Li2PrGe2 (space group I4/mmm) was studied in r2SCAN, where its cell volume per atom equals 20.0 A^3/atom.